| Compound | System | Functional | Remark | Free energy of TS1 (forming Ge-O, breaking Ge-Ge) relative to isolated reactants at 25 °C [kJ mol⁻¹] |
|---|---|---|---|---|
| aqueous cleavage of the Ge-Ge bond of GeH3-GeH3 (a cluster model of germanium) by NH2O⁻ | with 3 extra water molecules treated explicitly, 1 mol L⁻¹ etchant, direct pathway involving no adduct | ωB97M-V/SMD//B3LYP-D4 | this method missed its lab check; the vibrations don't confirm a saddle | 83.1 |